First-principles data

Q: What does r2SCAN+rVV10 give for Pmmn Cu3Al(001) on C2/m NbTe2(20-1)?
A: The interface separation energy is 0.917 J/m^2, the d_min (film–substrate) is 2.52 Å and the contact potential difference (CPD) is -0.179 eV.

Q: What does r2SCAN+rVV10 give for trigonal ThCu2P2(0001) on apatite Ca5P3O12F(11-20)?
A: The interface separation energy is 0.612 J/m^2, the d_min (film–substrate) is 2.00 Å and the interface dipole is 1.02 eV.

Q: What does r2SCAN+rVV10 give for Cmc21 Ge2ON2(100) on C2/c LuNbO4(110)?
A: The interface separation energy is 2.07 J/m^2, the d_min (film–substrate) is 1.76 Å and the interface dipole is 4.08 eV.

Q: What does r2SCAN+rVV10 give for AuCu3-type TmIn3(110) on α-Pt2Si(112)?
A: The interface separation energy is 2.69 J/m^2, the d_min (film–substrate) is 2.78 Å and the contact potential difference (CPD) is -1.69 eV.

Q: What does r2SCAN+rVV10 give for bcc V(100) on cubic TaN(100)?
A: The interface separation energy is 5.57 J/m^2, the d_min (film–substrate) is 1.92 Å and the contact potential difference (CPD) is 0.640 eV.

Q: What does r2SCAN+rVV10 give for orthorhombic InPO4(011) on monoclinic BiVO4(010)?
A: The interface separation energy is 0.787 J/m^2, the d_min (film–substrate) is 2.08 Å and the interface dipole is -0.00273 eV.

Q: What does r2SCAN+rVV10 give for trigonal MgBe2N2(0001) on 4H SiC(10-10)?
A: The interface separation energy is 2.70 J/m^2, the d_min (film–substrate) is 1.66 Å and the interface dipole is -2.47 eV.

Task: estimate the r2SCAN+rVV10 result for the W(110)/tetragonal zirconia-structured HfO2(001) interface (remark: this method failed a lab check: a work of adhesion's change between two substrates).
Answer: work of interfacial separation per unit area 2.15 J/m^2, work of adhesion (lesser of the work of separation and twice the metal surface energy) 2.15 J/m^2 and Young–Dupré contact angle 117 deg

Task: estimate the r2SCAN+rVV10 result for tetragonal TaP(103) on rhombohedral KSmS2(10-11) (remark: this method failed a lab check: work of separation).
Answer: interface separation energy 0.461 J/m^2

Task: estimate the r2SCAN+rVV10 result for orthorhombic Li2PdO2(011) on tetragonal MgAs4(101).
Answer: interface separation energy 0.638 J/m^2, d_min (film–substrate) 1.98 Å and interface dipole -1.15 eV

Task: estimate the r2SCAN+rVV10 result for Pnma Sb2S3(100) on P21/c LaTaO4(001).
Answer: interface separation energy 0.452 J/m^2, d_min (film–substrate) 2.09 Å and interface dipole 1.18 eV

Task: estimate the r2SCAN+rVV10 result for TaN(11-20) (P-6m2) on hexagonal Ru(0001), fit 3.
Answer: interface separation energy 4.26 J/m^2, d_min (film–substrate) 2.07 Å and contact potential difference (CPD) -0.503 eV

Task: estimate the r2SCAN+rVV10 result for bcc W(110) on orthorhombic InBr(010), fit 2 (remark: this method failed a lab check: work of separation).
Answer: interface separation energy 1.04 J/m^2

Q: What does r2SCAN+rVV10 give for orthorhombic AlGaN2(010) [wurtzite (10-10)] on orthorhombic GeS(100)?
A: The interface separation energy is 1.22 J/m^2, the d_min (film–substrate) is 1.96 Å and the interface dipole is 0.0822 eV.

Task: estimate the r2SCAN+rVV10 result for tetragonal Ti5Se4(100) on A15 Cr3Si(100).
Answer: interface separation energy 2.00 J/m^2, d_min (film–substrate) 2.34 Å and contact potential difference (CPD) -0.742 eV

Task: estimate the r2SCAN+rVV10 result for the Ni(111)/ZnWO4(010) interface (remark: this method failed a lab check: a work of adhesion's change between two substrates).
Answer: work of interfacial separation per unit area 1.13 J/m^2, work of adhesion (lesser of the work of separation and twice the metal surface energy) 1.13 J/m^2 and Young–Dupré contact angle 123 deg

Q: What does r2SCAN+rVV10 give for Pm-3m TaIr3(100) on Fm-3m Cu(100)?
A: The interface separation energy is 4.21 J/m^2, the d_min (film–substrate) is 2.43 Å and the contact potential difference (CPD) is 0.428 eV.

Task: estimate the r2SCAN+rVV10 result for tetragonal Zn3P2(100) on tetragonal CuGaSe2(110).
Answer: interface separation energy 1.36 J/m^2, d_min (film–substrate) 2.25 Å and interface dipole -0.122 eV

Task: estimate the r2SCAN+rVV10 result for Pnma Ba3GeO(010) on Cmc21 Ca3Ti2O7(100).
Answer: interface separation energy 0.826 J/m^2, d_min (film–substrate) 2.23 Å and interface dipole 0.0449 eV

Q: What does r2SCAN+rVV10 give for cubic TaC(100) on hexagonal ZrNi3(10-10)?
A: The interface separation energy is 3.22 J/m^2, the d_min (film–substrate) is 1.90 Å and the contact potential difference (CPD) is -1.29 eV.

Q: What does r2SCAN+rVV10 give for C15 YRh2(100) on pyrite-type PdAs2(100)?
A: The interface separation energy is 2.71 J/m^2, the d_min (film–substrate) is 2.39 Å and the contact potential difference (CPD) is -0.820 eV.

Task: estimate the r2SCAN+rVV10 result for P63/mmc AgAlO2(10-10) on F-43m SiGe(110).
Answer: interface separation energy 1.25 J/m^2, d_min (film–substrate) 1.68 Å and interface dipole 0.196 eV

Q: What does r2SCAN+rVV10 give for cubic TmAu(110) on tetragonal InGaAs2(100) [zincblende (110)] (remark: this method failed a lab check: work of separation)?
A: The interface separation energy is 1.78 J/m^2.

Q: What does r2SCAN+rVV10 give for cubic ZrB12(100) on hexagonal Mg(10-10)?
A: The interface separation energy is 2.83 J/m^2, the d_min (film–substrate) is 2.20 Å and the contact potential difference (CPD) is 1.29 eV.